Computed values

Ti6Bi2N (P-3m1, #164) | DFT-r2SCAN | net magnetic moment μ: 0.00 μB per atom
ordered LaMg0.25Zn0.75 (Pmmm, #47) | DFT-r2SCAN | net magnetic moment μ: 0.00 μB per atom
CeAg3I8 (R-3m, #166) | r²SCAN+rVV10 | net magnetic moment μ: 0.08 μB per atom
C18H26CuN4O4S2 (P-1) | r²SCAN+rVV10 | net magnetic moment μ: 0.02 μB per atom
Ba2CaAmO6 (P21/c) | DFT-r2SCAN | net magnetic moment μ: 0.30 μB per atom
MnPt5 (Cmmm) | DFT-r2SCAN | net magnetic moment μ: 0.86 μB per atom
Sc2MnFe5B2 (P4/mbm) | DFT-r2SCAN | net magnetic moment μ: 1.19 μB per atom
K6NpO6 (R-3) | r²SCAN+U | net magnetic moment μ: 0.08 μB per atom